Simulation summary

| formula | system | method | remark | C_Q(¹⁷O) [MHz] |
|---|---|---|---|---|
| amorphous InGaZnO4 | O atom (bonded to 2 In, 1 Ga and 1 Zn; 2.85 Å from the defect) at interstitial H (charge +1; as a hydroxyl; nearest metals Zn at 2.2 Å, Ga at 2.4 Å, In at 2.7 Å, Ga at 2.8 Å and In at 2.9 Å) | LAK on r2SCAN geometries | such values missed their lab check; a learned potential made the glass | -1.55 |